Computed values

Formula  Case  Method  Remark  Share of the named motion in the band [%]
β-Si3N4(0001) surface terminated with 6.0 NH2 and 6.0 NH per nm²  band of the rock of NH2 bonded to two Si (one mode per cell) at the reacting site after the step N-MoF5* + N2H4 → N-MoF4(NHNH2)* + HF (earlier: MoF6 binds at N-H and loses F as HF; one surface proton had also moved), simulation cell of 1.5 nm²  r2SCAN+rVV10  the product may have lower forms; less sure, as it couples to atoms that were held  75
alpha-cristobalite SiO2 (101) surface carrying 4.9 × 10¹⁴ single silanols/cm²  band of the rock of CH3 bonded to N (mixed with the antisymmetric deformation of CH3 bonded to N; the highest in wavenumber of 3 such; 2 modes per cell) at the reacting site after the step O-SiMe3* + ZrCp(NMe2)3 → O-Zr(C5H5)(NMe2)2* + SiMe3(NMe2) (earlier: SiMe3(NMe2) binds at O-H and loses NMe2 as HNMe2), simulation cell of 1.6 nm²  r2SCAN+rVV10  the product may have lower forms  65
bare Mo(110) surface  band of the scissor of CH2 bonded to two Mo and N (one mode per cell) at the reacting site after the step NMe2* → MeN=CH2* + H* (earlier: NMe2 is adsorbed alone), simulation cell of 1.1 nm²  r2SCAN+rVV10  the product may have lower forms  79
bare monoclinic HfO2(-111)  band of the skeletal bend at Si bonded to two C, N and O (mixed with the skeletal bend at Hf bonded to N and six O; the lower in wavenumber of 2 such; one mode per cell) at the reacting site after the step SiMe2(NMe2)2 → SiMe2(NMe2)* + NMe2*, 1.3 nm² cell  r2SCAN+rVV10  the product may have lower forms; less sure, as it couples to atoms that were held  45